Calculated properties

At the GGA-PBEsol level, NaLiMg4In2Se8 (space group Pm) shows a m$_e$* of 0.16 m_e.